## melt-quenched amorphous InGaZnO4 (quench rate 270 K/ps), O atom (bonded to 3 Ga; 3.15 Å from the defect) at interstitial H (charge -1; as H on metal; nearest metals Zn at 1.7 Å, In at 1.9 Å, Ga at 2.9 Å, In at 3.1 Å and Ga at 3.5 Å)
r²SCAN results
remark: such values missed their lab check; a learned potential made the glass; usually not the lowest form at this charge; includes a lasting rearrangement of the glass
NQCC C_Q for ¹⁷O: 5.26 MHz
electric field gradient asymmetry parameter: 0.37

## a-In–Ga–Zn–O with cation ratio In:Ga:Zn = 2:2:1, O atom (bonded to 4 In; 2.95 Å from the defect) at interstitial H (charge +1; as a hydroxyl; nearest metals In at 2.4 Å, In at 2.6 Å, Ga at 2.7 Å, In at 3.1 Å and In at 3.3 Å)
r²SCAN results
remark: such values missed their lab check; a learned potential made the glass; includes a lasting rearrangement of the glass
NQCC C_Q for ¹⁷O: -2.07 MHz
electric field gradient asymmetry parameter: 0.12

## a-InGaO (In:Ga = 1:2), O atom (bonded to 1 In and 2 Ga; 3.36 Å from the defect) (the lower in coupling of 2 such) at an O vacancy (charge 0; the missing O was bonded to 1 In and 2 Ga; nearest metals Ga at 1.6 Å, Ga at 1.7 Å, In at 2.2 Å, In at 3.3 Å and Ga at 3.5 Å)
r²SCAN results
remark: such values missed their lab check; a learned potential made the glass
NQCC C_Q for ¹⁷O: -5.41 MHz
electric field gradient asymmetry parameter: 0.76

## a-In–Ga–Zn–O with cation ratio In:Ga:Zn = 1:3:2, O atom (bonded to 3 Ga and 1 Zn at 1.85 to 2.12 Å), quenched structure 3, no defects
r²SCAN results
remark: such values missed their lab check; a learned potential made the glass
NQCC C_Q for ¹⁷O: 2.69 MHz
electric field gradient asymmetry parameter: 0.68

## a-In–Ga–Zn–O with cation ratio In:Ga:Zn = 2:1:2, O atom (bonded to 2 In and 1 Zn; 2.39 Å from the defect) at interstitial H (charge -1; as H on metal; nearest metals Zn at 1.7 Å, In at 1.8 Å, In at 2.4 Å, In at 3.1 Å and Zn at 3.6 Å)
HSE06 on r²SCAN geometries results
remark: such values missed their lab check; a learned potential made the glass; usually not the lowest form at this charge
NQCC C_Q for ¹⁷O: 4.38 MHz

## a-In–Ga–Zn–O with cation ratio In:Ga:Zn = 4:1:1, O atom (bonded to 3 In and 1 Zn; to 2 In and 1 Zn without the defect; 3.03 Å from the defect) at an O vacancy (charge +2; the missing O was bonded to 3 In and 1 Zn; nearest metals In at 2.4 Å, In at 2.6 Å, Zn at 2.6 Å, In at 2.7 Å and In at 3.3 Å)
LAK on r²SCAN geometries results
remark: such values missed their lab check; a learned potential made the glass
NQCC C_Q for ¹⁷O: -1.86 MHz

## amorphous In-Ga-Zn oxide (In:Ga:Zn = 3:1:2), O atom (bonded to 4 In at 2.16 to 2.21 Å), defect-free, quenched sample 2
LAK on r²SCAN geometries results
remark: such values missed their lab check; a learned potential made the glass
NQCC C_Q for ¹⁷O: 2.17 MHz

## a-In–Ga–Zn–O with cation ratio In:Ga:Zn = 1:1:4, O atom (bonded to 1 Ga and 2 Zn; 3.49 Å from the defect) at interstitial H (charge +1; as a hydroxyl; nearest metals Zn at 2.3 Å, Zn at 2.4 Å, Zn at 2.5 Å, Zn at 2.6 Å and In at 2.7 Å)
HSE06 on r²SCAN geometries results
remark: such values missed their lab check; a learned potential made the glass
NQCC C_Q for ¹⁷O: 5.46 MHz

## amorphous In-Zn oxide (In:Zn = 1:3), O atom (bonded to 1 In and 3 Zn; 3.04 Å from the defect) at interstitial H (charge +1; as a hydroxyl; nearest metals Zn at 2.1 Å, Zn at 2.4 Å, In at 2.6 Å, In at 2.7 Å and Zn at 2.7 Å)
HSE06 on r²SCAN geometries results
remark: such values missed their lab check; a learned potential made the glass; includes a lasting rearrangement of the glass; the sign means little, as η is near 1
NQCC C_Q for ¹⁷O: 1.25 MHz

## a-InZnO (In:Zn = 2:1), O atom (bonded to 3 In and 1 Zn; 3.46 Å from the defect) at interstitial H (charge +1; as a hydroxyl; nearest metals In at 2.4 Å, In at 2.7 Å, In at 2.8 Å, In at 2.9 Å and In at 3.3 Å)
LAK on r²SCAN geometries results
remark: such values missed their lab check; a learned potential made the glass
NQCC C_Q for ¹⁷O: -1.47 MHz

## a-InGaO (In:Ga = 3:1), O atom (bonded to 3 In at 2.11 to 2.19 Å), quenched structure 3, no defects
HSE06 on r²SCAN geometries results
remark: such values missed their lab check; a learned potential made the glass
NQCC C_Q for ¹⁷O: 4.77 MHz

## a-In–Ga–Zn–O with cation ratio In:Ga:Zn = 5:1:3, O atom (bonded to 1 In, 1 Ga and 1 Zn at 1.82 to 2.16 Å), quenched structure 1, no defects
r²SCAN with semicore states results
remark: such values missed their lab check; a learned potential made the glass
NQCC C_Q for ¹⁷O: 5.48 MHz